DFT results

According to DFT-LDA, Ge5 S1 Se2 Te2 (R3m) (remark: doubtful: it includes the strain energy of another functional's geometry) has an energy of formation of -0.17 eV/atom.
According to DFT-LDA, Ba2SrO3 (Immm) has an energy of formation of -2.85 eV/atom.
At the MS-B86bl level, Ca1 Cs2 Mg1 Se6 Y2 (Amm2) (remark: doubtful: it includes the strain energy of another functional's geometry) shows an energy of formation of -1.65 eV/atom.
At the OFR2 level, Mg2Si2PAs3 (C2) shows an energy of formation of -0.37 eV/atom.
According to PET-OMat-S (machine-learned potential), TlBiTe2 (R3m) has an energy of formation of -0.30 eV/atom.
According to HSE06 hybrid DFT, As1 In5 N2 P2 (R3m) has an energy of formation of 0.03 eV/atom.
According to r2SCAN+rVV10, Co1 Mg2 Zn3 (R3̄m) has an energy of formation of -0.11 eV/atom.
At the mBEEF level, Hg2 Pb1 Se5 Zn2 (I4̄m2) shows an energy of formation of -0.41 eV/atom.
According to r2SCAN meta-GGA, Al2 Nb1 Ru4 Ti1 (P4/mmm) has an energy of formation of -0.80 eV/atom.
At the PET-MAD-S 1.6 (machine-learned potential) level, La2 Mg1 (Cmcm) (remark: doubtful: it relaxed to a cell whose proportions differ from the given one's by over 8%) shows an energy of formation of -0.09 eV/atom.
At the DFT-LDA level, B1 Ga1 In1 Sb3 (Imm2) shows an energy of formation of 0.23 eV/atom.
At the rSCAN level, Mn2P (I4/mcm) (remark: doubtful: it includes the strain energy of another functional's geometry) shows an energy of formation of -0.05 eV/atom.
At the MS0 level, Cs2ThCl4IBr (Cm) shows an energy of formation of -2.16 eV/atom.
According to r2SCAN meta-GGA, TaMo2Si2C5 (P3m1) has an energy of formation of 0.08 eV/atom.
According to r2SCAN meta-GGA, Cu1 Hf1 In1 Se3 (Cmcm) has an energy of formation of -0.94 eV/atom.
According to MS2, Ge2 Sb1 Sc1 Se5 (Cm) (remark: doubtful: it includes the strain energy of another functional's geometry) has an energy of formation of -0.62 eV/atom.
According to RPA@r2SCAN, Al3 Ir2 (P3̄m1) has an energy of formation of -0.78 eV/atom.
According to PET-OMAD-S (machine-learned potential), Ag2 Ba1 P2 Sr1 (P3̄m1) has an energy of formation of -0.77 eV/atom.
According to MS2, Hf2 Pt1 V3 (R3̄m) (remark: doubtful: it includes the strain energy of another functional's geometry) has an energy of formation of -0.46 eV/atom.
According to GGA-PBEsol, C2 Ge3 Si3 (Cm) has an energy of formation of 0.25 eV/atom.
At the r2SCAN+D3(BJ) level, H2 Mg2 O3 (P3̄m1) shows an energy of formation of -2.20 eV/atom.
At the r2SCAN-L level, Zr2Si2TeSe (P4mm) shows an energy of formation of -0.97 eV/atom.
According to r2SCAN meta-GGA, Bi1 Sc1 Se1 (I4/mmm) has an energy of formation of -1.00 eV/atom.
At the r2SCAN+D3(BJ) level, Ga2 S1 Se1 (C2/m) shows an energy of formation of -0.75 eV/atom.